- Ti(HBr)(NH)Br2 on the mixed nitrogen/titanium-terminated TiN (100) surface: rev-vdW-DF2 (remark: some starts fell apart, so it may be short-lived) Ti-N bond length within the adsorbate 1.80 Å, N-H bond length within the adsorbate 1.02 Å